DFT results

| crystal | space group | method | average DOS within approximately ±0.4 eV of the Fermi level [states/eV per atom] |
|---|---|---|---|
| Pt2Mo-type VNi2 | Immm | DFT-PBEsol | 0.858 |